DFT results

Ba5O15V4 [P-3m1, no. 164], on the lattice of Ba5Nb4O15
functional: r2SCAN
lowest optical phonon at the zone centre (negative if imaginary): -367.6 cm⁻¹

pyrite-type lead dioxide [Pa-3, no. 205], +3% shear strain between [110] and [001]
functional: r2SCAN
lowest optical phonon at the zone centre (negative if imaginary): 15.99 cm⁻¹

TaW5 [Cmmm]
functional: CHGNet 0.3.0 (machine-learned potential)
lowest optical phonon at the zone centre (negative if imaginary): 59.68 cm⁻¹

Al4N3P [P3m1, no. 156], at 12 GPa
functional: HSE06
lowest optical phonon at the zone centre (negative if imaginary): 96.93 cm⁻¹

AgTi [Pmma, no. 51]
functional: SevenNet-l3i5 (machine-learned potential)
lowest optical phonon at the zone centre (negative if imaginary): 69.35 cm⁻¹

IrKSe2 [R-3m, no. 166]
functional: PBEsol
lowest optical phonon at the zone centre (negative if imaginary): 101.1 cm⁻¹

AgF5Fr [C2/m, no. 12]
functional: HSE06
lowest optical phonon at the zone centre (negative if imaginary): 33.93 cm⁻¹

Cu3P (copper(I) phosphide) [P6_322, no. 182]
functional: r2SCAN
lowest optical phonon at the zone centre (negative if imaginary): -75.31 cm⁻¹

CdHfZn4 [P4/mmm, no. 123]
functional: PBEsol
lowest optical phonon at the zone centre (negative if imaginary): 59.32 cm⁻¹

Hf2Te6Ti [P-3m1, no. 164]
functional: r²SCAN+D3(BJ)
lowest optical phonon at the zone centre (negative if imaginary): 18.35 cm⁻¹

Mg2Cd3Se2Te3 [Imm2], at 2 GPa
functional: PBEsol
lowest optical phonon at the zone centre (negative if imaginary): 26.06 cm⁻¹

Al2GaP3 [Immm, no. 71]
functional: PET-OMAD-S (machine-learned potential)
lowest optical phonon at the zone centre (negative if imaginary): 93.57 cm⁻¹

Ag2TeBr6 [R-3]
functional: r²SCAN+D3(BJ)
lowest optical phonon at the zone centre (negative if imaginary): 20.68 cm⁻¹

Cl3CsK2 [P-3m1, no. 164]
functional: PBEsol
lowest optical phonon at the zone centre (negative if imaginary): 53.83 cm⁻¹
mean electronic relative permittivity: 2.450
long-wavelength refractive index (mean over directions): 1.565
birefringence (extraordinary less ordinary index): 0.005

Al5N2P2Sb [R3m, no. 160], +1.5% uniaxial strain along [11-20]
functional: PET-OMat-S (machine-learned potential)
lowest optical phonon at the zone centre (negative if imaginary): 54.32 cm⁻¹

ordered Hf0.5Zr1.5CN [Cmmm, no. 65]
functional: PBEsol
lowest optical phonon at the zone centre (negative if imaginary): 126.0 cm⁻¹
electron-phonon coupling constant λ: 0.438
electrons' mean free path at 300 K: 9.591 nm